r2SCAN meta-GGA run on InGaZnO4 quenched into the amorphous state at 3 K ps⁻¹, Ga atom (bonded to 4 O at 1.81 to 1.92 Å) (the lower in coupling of 2 such), no defects, quench #2 (remark: such values missed their lab check; a learned potential made the glass) finished: ⁷¹Ga quadrupole coupling constant (C_Q) = -16.4 MHz, EFG tensor asymmetry = 0.67